| Compound | Symmetry | Method | Result |
|---|---|---|---|
| KBa6GdZr2Ti6O24 | Cm | r2SCAN | density ρ 5.86 g cm⁻³; formation energy ΔE$_{cp}$ relative to the most competing phases 24 meV per atom; cohesive energy 6.52 eV per atom |
| ThSiO$_4$ | P2$_1$/c | r2SCAN | average surface energy γ$_{avg}$ of the Wulff particle 0.96 J m-2; area fraction of the dominant facet family in the Wulff shape 51 %; flatness of the crystal's equilibrium form 1.06; elongation ratio of the Wulff shape 1.62; sphericity Ψ of the equilibrium particle shape 0.87; E$_f$ of a 5 nm nanoparticle -3.511 eV per atom |